Task: estimate the DFT-PBEsol result for a strontium dopant on a calcium site in CCa2Co (space group I-42d, no. 122) (on 1 of 12 sublattice sites).
Answer: substitution energy 0.28 eV

Q: What does r2SCAN+SOC give for a (10-10)-oriented IrRh2Zn3Zr3 surface (space group P-62m, no. 189) (d_slab = 18.8 Å)?
A: The density of states within about 0.2 eV of the Fermi level is 0.698 states/eV per atom.